Tl2SnSb2Te6 (space group P-3) was studied in HSE, where its calculated E$_{gap}$ equals 0.36 eV.